At the HSE06 level, ZnCu3Sn3SiP8 (space group C2) (remark: doubtful: it includes the strain energy of another functional's geometry) shows a mixing energy relative to Zn₄Sn₃SiP₈ and Cu₄Sn₃SiP₈ in the C2 structure of 17.44 meV/atom.